We ran r2SCAN on Ni2GeAs (space group P-6m2, No. 187) and found that its compression modulus is 153 GPa.